When monoclinic Ni<sub>4</sub>In<sub>3</sub>Sn<sub>3</sub> [P2/c, #13] is calculated with r²SCAN, the formation energy per atom is -0.1 eV/atom. When cubic Au<sub>2</sub>CuBi [Fm-3m, #225] is calculated with r2SCAN+rVV10, the density of electronic states g(E) within roughly 0.2 eV on either side of the Fermi level is 0.484 states/eV per atom and the ⟨v<sub>F</sub>⟩ is 8.488 10⁵ m/s. When orthorhombic Sn<sub>3</sub>Pb<sub>3</sub>C<sub>4</sub>Ge<sub>2</sub> [Pmm2, #25] (-3% uniaxial deformation along [100], cell otherwise fixed) is calculated with r²SCAN, the mean nearest-neighbour (NN) spacing is 2.330 Å, the shortest Ge–neighbor distance in the first coordination shell is 2.542 Å and the longest center-to-vertex distance in the Ge coordination polyhedron is 2.673 Å. We ran rMS-RPBEl on triclinic C<sub>17</sub>H<sub>10</sub>N<sub>5</sub>O<sub>8</sub>Se<sub>4</sub> [P-1, #2] (remark: doubtful) and found that its effective mass of electrons is 6.49 mₑ.